According to DFT-PBEsol, MnFe₃ (P4/mmm) has a magnetic moment per atom of 1.78 μ_B/atom.